{"formula": "Zr₃Fe₄Sb₂", "sg": "No. 189", "case": "+4.5% uniaxial strain parallel to [112̄0]", "xc": "SCAN", "remark": "doubtful: the average over energy may be far from the value at the Fermi level itself, and can even change the other way", "density of states within about 0.2 eV of the Fermi energy [states/eV per atom]": 0.757}
{"formula": "HfZrSe₂Te₂", "sg": "No. 164", "case": "biaxial ε∥ = -1.5%, (0001) plane", "xc": "LDA", "density of states within about 0.2 eV of the Fermi energy [states/eV per atom]": 0.268}
{"formula": "LiAg₂Bi", "sg": "No. 225", "xc": "MS2", "remark": "doubtful", "density of states within about 0.2 eV of the Fermi energy [states/eV per atom]": 0.156}
{"formula": "PbGe₃", "sg": "No. 160", "case": "in the SnGe₃ lattice", "xc": "PBE", "density of states within about 0.2 eV of the Fermi energy [states/eV per atom]": 0.139}
{"formula": "PtPdTe₄", "sg": "No. 12", "case": "+1.6% (001) biaxial strain, out-of-plane dimension fixed", "xc": "PBEsol", "density of states within about 0.2 eV of the Fermi energy [states/eV per atom]": 0.456, "ΔE vs. the undeformed cell [meV atom⁻¹]": 5.724, "average in-plane normal stress (+ tensile, − compressive) [GPa]": 2.273}
{"formula": "SnReSe4", "sg": "P2/m", "case": "at 1 GPa", "xc": "rev-vdW-DF2", "density of states within about 0.2 eV of the Fermi energy [states/eV per atom]": 0.640, "largest local spin magnetic moment μ_spin [μ_B]": 0.000}
{"formula": "TaTiCrC", "sg": "No. 164", "xc": "LDA", "density of states within about 0.2 eV of the Fermi energy [states/eV per atom]": 0.934}
{"formula": "NbP", "sg": "P-6m2", "xc": "PBEsol", "density of states within about 0.2 eV of the Fermi energy [states/eV per atom]": 0.268}